DFT results

hafnium germanate (112) [I4_1/a]/hafnium silicate (100) [I4_1/amd] stack; r2SCAN+rVV10; work of separation 2.00 J/m²; shortest distance across 1.82 Å; interface dipole 0.0992 eV